SevenNet-0 (machine-learned potential) predicts that Nb2Ti3Ir (space group #166) has a V/N of 17.4 Å³/atom.
r²SCAN gives NaYS2 (space group #160) an E_form of -2.12 eV/atom.
LDA predicts that ScZr3N (space group #221) has a V/N of 18.0 Å³/atom.
LDA gives Mg2La2Ag3AuAl2 (space group #5) (remark: doubtful: it includes the strain energy of another functional's geometry) an E_form of -0.39 eV/atom.